DFT results

compound, symmetry, case, functional, result
BaPbSe2, Fd-3m, K on Ba's site, "r2SCAN, against HSE06's band edges", peak energy of the acceptor's emission 1.80 eV; defect's classical barrier to capture 1.71 eV
orthorhombic CdMg3S4, No. 65, P-on-S substitution, "r2SCAN+rVV10, against HSE06's band edges", peak energy of the acceptor's emission 1.00 eV; defect's classical barrier to capture 0.48 eV
trigonal HfS2, No. 164, P-on-S substitution, "r2SCAN+rVV10, against HSE06's band edges", peak energy of the acceptor's emission 0.74 eV; defect's classical barrier to capture 0.28 eV
monoclinic Bi2CaO4, No. 15, Pb-on-Bi substitution, "the study of a defect (r2SCAN, against HSE06's band edges, with one trapped carrier's self-interaction removed)", "peak energy of the acceptor's emission 1.88 eV; defect's formation energy in mid-gap, under the growth that favours it 0.25 eV"
Na4Zn3Se5, Pnma, As on Se's site, "the study of a defect (r2SCAN, against HSE06's band edges)", "peak energy of the acceptor's emission 0.85 eV; defect's formation energy in mid-gap, under the growth that favours it 1.01 eV"
orthorhombic Sr4KP2I3, No. 71, Te-on-I substitution, "the study of a defect (r2SCAN, against HSE06's band edges, with one trapped carrier's self-interaction removed)", "peak energy of the acceptor's emission 1.44 eV; defect's formation energy in mid-gap, under the growth that favours it 0.07 eV"
monoclinic GaZn3RbS5, No. 15, P-on-S substitution, "the study of a defect (r2SCAN, against HSE06's band edges, with one trapped carrier's self-interaction removed)", peak energy of the acceptor's emission 1.75 eV
tetragonal Rb2AsI5, No. 107, Te-on-I substitution, "the study of a defect (r2SCAN+rVV10, against HSE06's band edges)", "peak energy of the acceptor's emission 0.92 eV; defect's formation energy in mid-gap, under the growth that favours it 0.76 eV"
monoclinic Zn2Y2S5, No. 15, P-on-S substitution, "r2SCAN, against HSE06's band edges", peak energy of the acceptor's emission 1.39 eV; defect's classical barrier to capture 0.88 eV
orthorhombic GaCuAgBS4, No. 17, P-on-S substitution, "the study of a defect (r2SCAN+rVV10, against HSE06's band edges, with one trapped carrier's self-interaction removed)", "peak energy of the acceptor's emission 2.20 eV; defect's formation energy in mid-gap, under the growth that favours it 0.88 eV"